Simulation summary

compound	symmetry	theory	volume [A^3/atom]
rhombohedral BaCoSiO₄	R3	r2SCAN+U	16.3